Simulation summary

With SevenNet-0 (machine-learned potential), we obtain for the (110) surface of Ti3Fe2Ga in P4/mmm (6.2 Å film) a surface energy of 1.70 J/m2.

Calculations on tetragonal Pd2AuCu3(110) surface in P4/mmm (6.4 Å thick) with r2SCAN yield a surface energy of 1.45 J/m2.

Calculations on rhombohedral TiCoAl2(11-20) surface in R-3m (8.3 Å thick) with r²SCAN+rVV10 (remark: doubtful: it includes the strain energy of another functional's geometry) yield a surface energy of 1.70 J/m2.

With LDA, we obtain for tetragonal KRh2P2(101) surface in I4/mmm (11.1 Å thick) (remark: doubtful: it includes the strain energy of another functional's geometry) a surface energy of 1.21 J/m2.

With MACE-MPA-0 (machine-learned potential), we obtain for rhombohedral Ba2Pt6GeAs(10-10) surface in R-3m (7.7 Å thick) a surface energy of 0.94 J/m2.

With r²SCAN+D3(BJ), we obtain for tetragonal In4SbSe3(100) surface in I4/mmm (14.7 Å thick) a surface energy of 0.46 J/m2.

With vdW-DF3-opt1, we obtain for tetragonal MoIr3Al2(110) surface in P4/mmm (8.1 Å thick) (remark: doubtful: it includes the strain energy of another functional's geometry) a surface energy of 2.74 J/m2.

With PET-OMat-S (machine-learned potential), we obtain for orthorhombic HfMoGe(001) surface in Pnma (16.5 Å thick) a surface energy of 2.09 J/m2.

Calculations on tetragonal LaTa2Fe3(110) surface in P4/mmm (10.7 Å thick) with HSE06 (remark: doubtful: it includes the strain energy of another functional's geometry) yield a surface energy of -0.06 J/m2.

With PBEsol, we obtain for the (010) surface of CoPS in Pmn21 (4.4 Å film) a surface energy of 1.76 J/m2.

Calculations on hexagonal Au2Ga2Sb(0001) surface in P63/mmc (6.4 Å thick) with r2SCAN yield a surface energy of 0.67 J/m2.

Calculations on tetragonal V5MoMn4(101) surface in P4/mmm (11.3 Å thick) with r2SCAN yield a surface energy of 3.56 J/m2.

Calculations on the (001) surface of BaAgSn in P213 (7.3 Å film) with HISS (remark: doubtful: it includes the strain energy of another functional's geometry) yield a surface energy of 0.39 J/m2.

Calculations on monoclinic AgAs2(100) surface in P21/c (11.7 Å thick) with PET-OMAD-S+D3(BJ) (machine-learned potential) yield a surface energy of 0.70 J/m2.

With PBEsol, we obtain for the (010) surface of La2YScO6 in P21/c (5.9 Å film) a surface energy of 1.06 J/m2.

With r2SCAN, we obtain for the (100) surface of FeCo4Ni8 in C2/m (7.8 Å film) a surface energy of 2.72 J/m2.

Calculations on tetragonal Pt4PdZn5(110) surface in P4/mmm (8.0 Å thick) with HISS (remark: doubtful: it includes the strain energy of another functional's geometry) yield a surface energy of 1.77 J/m2.

With r²SCAN+SOC, we obtain for monoclinic Hf3WC4(010) surface in C2/m (4.8 Å thick) (remark: doubtful: it includes the strain energy of another functional's geometry) a surface energy of 3.53 J/m2.

With MS1, we obtain for tetragonal MoRu3Si2(110) surface in P4/mmm (8.1 Å thick) (remark: doubtful: it includes the strain energy of another functional's geometry) a surface energy of 2.48 J/m2.

With PET-OMat-S (machine-learned potential), we obtain for tetragonal V4WRu(101) surface in P4/mmm (11.3 Å thick) a surface energy of 2.93 J/m2.

With HSE06, we obtain for monoclinic PdAuAg(100) surface in C2 (6.9 Å thick) (remark: doubtful: it includes the strain energy of another functional's geometry) a surface energy of 0.97 J/m2.

With r2SCAN, we obtain for rhombohedral YNiAl4Ge2(11-20) surface in R-3m (6.1 Å thick) a surface energy of 1.39 J/m2.

Calculations on monoclinic HgIn2PbCl4(010) surface in C2/m (8.7 Å thick) with PBEsol yield a surface energy of 0.19 J/m2.

With MACE-MPA-0 (machine-learned potential), we obtain for hexagonal Cu6InSn(11-20) surface in P-6m2 (8.1 Å thick) a surface energy of 0.91 J/m2.

Calculations on the (110) surface of MgCuP in F-43m (8.2 Å film) with HSE06 yield a surface energy of 0.77 J/m2.

With MS-PBEl, we obtain for the (100) surface of Rb2AgAuH6 in I4/mmm (8.7 Å film) (remark: doubtful: it includes the strain energy of another functional's geometry) a surface energy of 0.10 J/m2.

Calculations on rhombohedral KHS(11-20) surface in R3m (12.3 Å thick) with mBEEF yield a surface energy of 0.25 J/m2.

With PET-OMat-S (machine-learned potential), we obtain for the (100) surface of NiSiSe in Pca21 (8.5 Å film) a surface energy of 0.72 J/m2.

Calculations on orthorhombic ZrCoGe(010) surface in Pnma (9.7 Å thick) with PBEsol yield a surface energy of 2.38 J/m2.

Calculations on tysonite-type BiF3(0001) surface (10.7 Å thick) with SevenNet-0 (machine-learned potential) yield a surface energy of 0.26 J/m2.

With PET-OMAD-S (machine-learned potential), we obtain for trigonal Sr2CaAg3(10-10) surface in P-3m1 (4.6 Å thick) a surface energy of 0.55 J/m2.

With HSE06, we obtain for hexagonal SrPdIn(10-10) surface in P-62m (6.5 Å thick) (remark: doubtful: it includes the strain energy of another functional's geometry) a surface energy of 0.70 J/m2.